Computed values

[r²SCAN+U] NiS2O7 [P21]: computed smallest valence-to-conduction band separation at the same k-point = 4.57 eV
[HSE06+D3] ordered In1.5Al0.5N2HCl [P21/m]: computed smallest valence-to-conduction band separation at the same k-point = 1.71 eV, calculated density = 5.02 g/cm³
[HSE06+D3] Bi3AsS6 [P21/m]: computed smallest valence-to-conduction band separation at the same k-point = 1.17 eV, computed Eg (with SOC) = 0.95 eV, calculated density = 6.13 g/cm³, energy relative to the most stable decomposition products = 86 meV atom⁻¹
[HSE] Pr3Al3V2O12 (praseodymium aluminum vanadium oxide) [Ia-3d] (remark: 4f levels left out): computed smallest valence-to-conduction band separation at the same k-point = 3.20 eV